Calculated properties

Lu2ZnS4 [Pnma]
functional: r²SCAN
ε∞ (r2SCAN): 5.61

borazane (NH3BH3) [Cmc21]
functional: r²SCAN
ε∞ (r2SCAN): 2.42

La3YO6 [R-3]
functional: r²SCAN
ε∞ (r2SCAN): 3.95

ordered GeTe0.5Se0.5 [R-3m]
functional: r²SCAN
ε∞ (r2SCAN): 65.11

SnZn2S4 [I-42m]
functional: r²SCAN
ε∞ (r2SCAN): 5.66

beta-germanium disulfide [P21/c]
functional: r²SCAN
ε∞ (r2SCAN): 4.61

ordered Cd0.5Zn0.5Se [P-4m2]
functional: r²SCAN
ε∞ (r2SCAN): 6.52

AgCu7P16 [P1]
functional: r²SCAN
ε∞ (r2SCAN): 14.35

ordered Ge0.125Si0.875O2 [P3121]
functional: r²SCAN
ε∞ (r2SCAN): 2.39

orthorhombic BiSbSe3
functional: r²SCAN
ε∞ (r2SCAN): 15.14

Zn4O9As2 [P21/c]
functional: r²SCAN
ε∞ (r2SCAN): 3.54

ZrSr6O8 [Fm-3m]
functional: r²SCAN
ε∞ (r2SCAN): 3.39